DFT results

formula  space group  case  functional  remark  electron band mass [m0]  observed
ordered Ga0.5Al0.5Sb  P-4m2  +2.4% biaxial (001) strain at constant perpendicular cell length  DFT (r2SCAN)  doubtful  0.05  -
zincblende indium phosphide  F-43m  -  DFT (LDA)  -  0.04  electron mass = 0.077 m_e (at Γ)
NaYSe2  R-3m  -  DFT-PBEsol  -  0.48  -
3C-SiC  F-43m  +1% biaxial strain in the (001) plane, other dimensions held  DFT-PBE  doubtful: the result may have an error that comes from the set-up or the analysis  0.30  unstrained SiC (3C, F-43m): electron mass = 0.32 m_e (conductivity)